Compound & Case & Method & Remark & Result \\
\hline
gas-phase dissociation Sc(OMe)2 → Sc(OMe) + OCH3 & - & PBE0-D3(BJ)//ωB97X-D3(BJ) & not checked against measurements & D_0 4.58 eV \\
polar o-phase (Pca21) ZrO$_2$ (100) film with 2 layers of metal ions and vacuum on both sides & polar axis c, with 2 × (O replaced by 2 F) on each face per 26 Å² cell & LDA on r2SCAN+rVV10 geometries & not checked against measurements; rough, as the bare film leaves this phase & reaction energy relative to the bare film per O replaced by 2 F, consuming HF and releasing H$_2$O (negative if favorable) -2.176 eV \\